{"formula": "Zn3AlPS3", "sg": "Amm2", "case": "temperature: 300", "xc": "Boltzmann equation in r2SCAN", "orientationally averaged κ_lat at 300 K from r2SCAN [W/m·K]": 16.8, "lowest directional κL at 300 K (r2SCAN, phonon BTE) [W/m·K]": 15.72, "lattice thermal conductivity anisotropy ratio κ_max/κ_min at 300 K (BTE, r2SCAN)": 1.17, "r2SCAN Boltzmann-equation mean phonon linewidth relative to frequency at 300 K [%]": 1.16, "coherence fraction κC/(κP + κC) at 300 K from r2SCAN BTE calculations [%]": 0.69}
{"formula": "TaIrSi", "sg": "F-43m", "case": "temperature: 300", "xc": "Boltzmann equation in r2SCAN", "orientationally averaged κ_lat at 300 K from r2SCAN [W/m·K]": 49.4, "lowest directional κL at 300 K (r2SCAN, phonon BTE) [W/m·K]": 49.43, "lattice thermal conductivity anisotropy ratio κ_max/κ_min at 300 K (BTE, r2SCAN)": 1.00, "r2SCAN Boltzmann-equation mean phonon linewidth relative to frequency at 300 K [%]": 0.27, "coherence fraction κC/(κP + κC) at 300 K from r2SCAN BTE calculations [%]": 0.39}
{"formula": "In2Ga3O6N", "sg": "R3m", "case": "temperature: 300", "xc": "Boltzmann equation in r2SCAN", "orientationally averaged κ_lat at 300 K from r2SCAN [W/m·K]": 20.8, "lowest directional κL at 300 K (r2SCAN, phonon BTE) [W/m·K]": 14.58, "lattice thermal conductivity anisotropy ratio κ_max/κ_min at 300 K (BTE, r2SCAN)": 1.64, "r2SCAN Boltzmann-equation mean phonon linewidth relative to frequency at 300 K [%]": 1.35, "coherence fraction κC/(κP + κC) at 300 K from r2SCAN BTE calculations [%]": 1.40}
{"formula": "HfPdGe", "sg": "F-43m", "case": "temperature: 300", "xc": "Boltzmann equation in r2SCAN", "orientationally averaged κ_lat at 300 K from r2SCAN [W/m·K]": 18.8, "lowest directional κL at 300 K (r2SCAN, phonon BTE) [W/m·K]": 18.76, "lattice thermal conductivity anisotropy ratio κ_max/κ_min at 300 K (BTE, r2SCAN)": 1.00, "r2SCAN Boltzmann-equation mean phonon linewidth relative to frequency at 300 K [%]": 0.50, "coherence fraction κC/(κP + κC) at 300 K from r2SCAN BTE calculations [%]": 1.00}
{"formula": "GaGe8As", "sg": "Imm2", "case": "temperature: 300", "xc": "Boltzmann equation in r2SCAN", "orientationally averaged κ_lat at 300 K from r2SCAN [W/m·K]": 39.7, "lowest directional κL at 300 K (r2SCAN, phonon BTE) [W/m·K]": 35.70, "lattice thermal conductivity anisotropy ratio κ_max/κ_min at 300 K (BTE, r2SCAN)": 1.21, "r2SCAN Boltzmann-equation mean phonon linewidth relative to frequency at 300 K [%]": 0.45, "coherence fraction κC/(κP + κC) at 300 K from r2SCAN BTE calculations [%]": 1.94}
{"formula": "β-cristobalite silicon dioxide", "sg": "I-42d", "case": "temperature: 300", "xc": "Boltzmann equation in r2SCAN", "orientationally averaged κ_lat at 300 K from r2SCAN [W/m·K]": 11.5, "lowest directional κL at 300 K (r2SCAN, phonon BTE) [W/m·K]": 10.71, "lattice thermal conductivity anisotropy ratio κ_max/κ_min at 300 K (BTE, r2SCAN)": 1.12, "r2SCAN Boltzmann-equation mean phonon linewidth relative to frequency at 300 K [%]": 2.58, "coherence fraction κC/(κP + κC) at 300 K from r2SCAN BTE calculations [%]": 4.59, "experiment": "SiO2 (amorphous, vitreous silica): thermal conductivity = 1.4 W/(m K) (298 K)"}
{"formula": "ZnGa2SnP4", "sg": "I-4", "case": "temperature: 300", "xc": "Boltzmann equation in r2SCAN", "orientationally averaged κ_lat at 300 K from r2SCAN [W/m·K]": 47.8, "lowest directional κL at 300 K (r2SCAN, phonon BTE) [W/m·K]": 46.89, "lattice thermal conductivity anisotropy ratio κ_max/κ_min at 300 K (BTE, r2SCAN)": 1.03, "r2SCAN Boltzmann-equation mean phonon linewidth relative to frequency at 300 K [%]": 0.46, "coherence fraction κC/(κP + κC) at 300 K from r2SCAN BTE calculations [%]": 0.16}
{"formula": "ScTi4Ni4CuGe5", "sg": "I-4", "case": "temperature: 300", "xc": "Boltzmann equation in r2SCAN", "orientationally averaged κ_lat at 300 K from r2SCAN [W/m·K]": 15.6, "lowest directional κL at 300 K (r2SCAN, phonon BTE) [W/m·K]": 15.20, "lattice thermal conductivity anisotropy ratio κ_max/κ_min at 300 K (BTE, r2SCAN)": 1.08, "r2SCAN Boltzmann-equation mean phonon linewidth relative to frequency at 300 K [%]": 0.37, "coherence fraction κC/(κP + κC) at 300 K from r2SCAN BTE calculations [%]": 1.83}